First-principles data

transition-state theory on rev-vdW-DF2//r2SCAN+rVV10 run on a-SiO2 with a surface OH coverage of 4.1 per nm², tetrakis(dimethylamido)hafnium adsorbed on a full inhibitor layer of trimethoxy(propyl)silane (bound by Si(nPr)(OMe)3 + H* → SiC5H13O2* + CH4O; 2.8 per nm²), less one molecule per cell,, 1.45 nm² cell (remark: not checked against measurements; one patch of a glass that a learned potential made; the slab has a lower form; with estimated vibrations) finished: Arrhenius activation energy of molecular desorption (250 °C) = 0.63 eV, log10 of the rate constant of molecular desorption in s⁻¹ (150 °C) = 11.5, log10 of the rate constant of molecular desorption in s⁻¹ (250 °C) = 13.0